Computed values

Calculations on V2AlC MAX phase (P63/mmc) (-2.4% biaxial strain in the (11-20) plane) with revTPSS yield a density of states within about 0.2 eV of the Fermi energy of 0.528 states/eV per atom.
With HSE12s, we obtain for the Ti-Nb-W-Cu compound Ti4NbW3Cu4 (P-1, triclinic) (at 2.5 GPa) a density of states within about 0.4 eV of the Fermi energy of 0.519 states/eV per atom.
With rev-vdW-DF2, we obtain for ordered Sb2Se1.25S0.25Te1.5 (Cm, monoclinic) (+1.5% uniaxial strain along [100]) a volume of 29.8 A^3/atom.
Calculations on Bi1 Ce1 O2 Te1 (P2_1/m, monoclinic) with DFT-HSE06 yield a net magnetic moment μ of 0.20 Bohr magnetons per atom.
Calculations on cerium cobalt nickel nitride (Ce2CoNiN) (P4/mmm, tetragonal) with PBEsol+SOC yield a density of states within about 0.2 eV of the Fermi energy of 2.186 states/eV per atom, a maximum local spin moment of 0.609 μ_B and a largest magnitude of the atomic orbital moment μ_L of 0.037 μ_B.
With DFT (LDA), we obtain for IrPtNi2Al4 (I4mm) a calculated band gap E_g of 0.00 eV.
Calculations on Br4 C1 (I-42m, tetragonal) (at 2 GPa) with DFT (LDA) yield a reciprocal of the direction-averaged inverse hole effective mass of 0.901 mₑ.
With DFT-PBEsol, we obtain for Br6 Sb1 Sn1 Tl1 (P312, trigonal) a volume of 36.6 A^3/atom.
With MACE-MPA-0 (machine-learned potential), we obtain for UCo2In (Fm-3m) a ΔE_f of 0.01 eV per atom.
Calculations on the Au-Ni-Sn compound AuNiSn2 (P3m1, trigonal) (on the lattice of AuNiIn2) with DFT-PBEsol yield a density of states within about 0.2 eV of the Fermi energy of 0.451 states/eV per atom.
With DFT-HSE06, we obtain for Cr2 I2 O1 Te1 (Pmmn, orthorhombic) (at 1 GPa) a net magnetic moment μ of 1.00 Bohr magnetons per atom.
With DFT-r2SCAN, we obtain for SrLaZn2Si2 (C2/c) a volume of 23.1 A^3/atom.
Calculations on strontium lead sulfide (Sr3PbS4) (P4/mmm, tetragonal) (on the lattice of Sr3CaS4) with DFT (LDA) yield a conduction-band effective mass of 0.19 mₑ.
Calculations on the In-Ga compound InGa2 (I4/mmm, tetragonal) with DFT-r2SCAN yield a ΔE_f of 0.12 eV per atom.
Calculations on manganese rhodium arsenide (MnRhAs) (P-62m, hexagonal) (spins up-up-down) with rMS-RPBEl yield a net magnetic moment μ of 0.38 Bohr magnetons per atom.
Calculations on the Mn-Ni compound Mn4Ni5 (I4/mmm, tetragonal) (+1.5% biaxial strain in the (001) plane) with DFT-r2SCAN (remark: not the ground state; doubtful) yield a volume of 12.4 A^3/atom.